Compound	Symmetry	Functional	Density [g/cm³]	Energy above competing phases [meV/atom]	States at Fermi level [per eV per atom]
NdCoGe$_3$	I4mm, no. 107	r2SCAN	7.72	-14	0.33
orthorhombic platinum monogermanide	-	PBEsol	13.75	-43	0.25